{"formula": "trirutile NiTa2O6", "xc": "GAM", "calculated energy gap between occupied and unoccupied states [eV]": 0.740}
{"formula": "BaOsF6", "sg": "R-3m, No. 166", "xc": "r2SCAN meta-GGA", "calculated VBM–CBM gap [eV]": 0.6}
{"formula": "TaTi4Tl3", "sg": "Cmmm, No. 65", "xc": "HSE06 hybrid DFT", "calculated VBM–CBM gap [eV]": 0.0}
{"formula": "PtNb2S4Se2", "sg": "C2/m, No. 12", "case": "neutral sulfur-site vacancy (V_S) (next to 3 Nb), 27-atom cell, from the pure elements", "xc": "DFT-LDA", "remark": "doubtful: it includes the strain energy of another functional's geometry", "ΔEf [eV]": 2.5}
{"formula": "VPO5", "sg": "P4/nmm, No. 129", "case": "ultrathin sheet, 1 layer", "xc": "r2SCAN meta-GGA", "E_vac − E_CBM [eV]": 6.0}
{"formula": "Ga3Al2N3P2(11-20) surface", "sg": "R3m, No. 160", "case": "5.1 Å film", "xc": "DFT (PBEsol)", "E_vac − E_CBM [eV]": 4.4}
{"formula": "Ag2GeSTe2(100) surface", "sg": "Cmc21, No. 36", "case": "19.5 Å film", "xc": "DFT (PBEsol)", "calculated VBM–CBM gap [eV]": 0.3}
{"formula": "Mn3Ni", "sg": "P63/mmc, No. 194", "xc": "DFT (PBEsol)", "cell volume per atom [Å^3/atom]": 10}